Task: estimate the r2SCAN result for Sn→Ru substitution (Sn in place of Ru) at the Σ3 (111)[11̄0] symmetric tilt GB in CsCl-structure RuAl (areal solute density 1/0.62 nm⁻²) (remark: not checked against measurements).
Answer: segregation energy from a substitutional site in bulk RuAl (negative if bound) (most stable site) -0.03 eV